According to DFT-PBE, Ta substituting for Sc in rock-salt ScN (space group Fm-3m) (1 in 16) has a lattice constant a of 4.496 Å, a mean distance from the doped site to its 6 nearest neighbours of 2.167 Å and a change in volume per atom of -0.984 %.